DFT results

ωB97X-D3(BJ) predicts that gaseous Si(NMe2)(OMe)2 (name: (dimethylamido)dimethoxosilicon) has a Si-N distance of 1.719 Å, a Si-O distance (center to ligand) of 1.651 Å, a smallest N-Si-O angle of 104 degrees, a largest N-Si-O angle of 109 degrees and a O-Si-O angle of 112 degrees.

B3LYP-D4/C-PCM gives the fifth intermediate in the aqueous cleavage of the Si-N bond of Si(NH2)3-N(SiH3)2 (a cluster model of silicon nitride) by water (helped by NH4⁺) (3 further explicit waters, etchant at 1 mol/L, associative path; at this point: adduct) a Si-N distance (bond to the leaving group) of 1.957 Å.